First-principles data

| Compound | experiment | Functional | Lattice parameter a [Å] |
|---|---|---|---|
| fluorite-type LuH₂ | a = 5.033 Å (fluorite type) | SCAN | 4.969 |